DFT results

Sc3RuGa2 (100) surface (P4/mmm, No. 123), terminated by a half layer of Sc, with RuGa2 beneath / r2SCAN / work function Φ: 3.04 eV
FeGe2 (110) surface (Fm-3m, No. 225), FeGe2-terminated, with FeGe2 beneath / r2SCAN / scalar surface stress ½ Tr f (positive if tensile): 2.0 N/m
AlTiNbO6 (110) surface (P42nm, No. 102), terminated by 3 O, with Al2Ti2Nb2O6 beneath, from the bulk band edges / HSE06 / electron affinity χ: 4.88 eV
Zn4SeS3 (R3m, No. 160), nitrogen incorporated on the selenium sublattice (NSe), Δμ at the growth limit of lowest defect ΔH_f / r2SCAN with HSE06 band edges / formation energy for E_F in the middle of the band gap: 1.19 eV
CaLa2Mg3 (P4/mmm), dilute Si solute / r2SCAN (remark: it replaces Mg; with a chemical potential of -0.23 eV for the replaced atom) / solution energy relative to the elemental solute: -1.11 eV
YNiSi2 (001) surface (Cmcm, No. 63), YNiSi2-terminated, with YNiSi2 beneath / r2SCAN / scalar surface stress ½ Tr f (positive if tensile): 2.5 N/m
Sr2NiO4 (311) surface (Fd-3m, No. 227), terminated by 3 O, with Ni beneath / r2SCAN / work function Φ: 4.27 eV
AgSbTeO6 (10-12) surface (P-31c, No. 163), terminated by 2 O, with 2 O and SbTe beneath, from the bulk band edges / HSE06 / electron affinity χ: 5.81 eV